Calculated properties

Crystal, Symmetry, Case, Theory, Remark, Result
MgNi5, Cmmm, -, PBEsol, without LO-TO splitting, highest zone-center phonon 362 cm⁻¹
PdS6Br2, P-1, -1% strain applied along the [001] axis, r²SCAN+rVV10, -, longest distance from S to its first shell of neighbours 2.296 Å; mean transverse strain 0.416 %
AgAuBi8, C222, -, BEEF-vdW, doubtful, reflectance at 589 nm 66.53 %; extinction coefficient at 589 nm 4.260
CsRbSn2O3, R-3m, -, DD-PBE0, -, onset of strong absorption (10 per μm) 3.385 eV; reflectance at 589 nm 14.28 %; refractive index at 589 nm 2.215; extinction coefficient at 589 nm 0.021; refractive index at 193 nm 1.498; extinction coefficient at 193 nm 0.796